Simulation summary

Crystal, Space group, System, Functional, Calculated VBM–CBM gap [eV]
Zr2Sn2S7Se, Pm, -, vdW-DF2, 0.18
zirconium iron aluminum silicide (Zr₃FeAl₃Si₂), P6̄2m, -, r2SCAN, 0.00
YRu₄As₆P₆, R3̄, -, TPSS, 0.00
scandium rhodium telluride (ScRhTe), F4̄3m, -, LDA, 0.42
Co-Pt-Cu compound Co₃Pt₄Cu, P4/mmm, "(110)-oriented surface, slab thickness = 5.7 Å", r2SCAN+rVV10, 0.00
Y2Ni2Sn, Immm, "(010) surface, 5.6 Å film", HSE06, 0.00
lead sulfide (Pb₆S₅), C2/m, "(110)-oriented surface, slab thickness = 17.6 Å", HSE06, 0.00
Co-Ga compound CoGa₂, Cmcm, "(001)-oriented surface, slab thickness = 12.1 Å", HISS, 0.00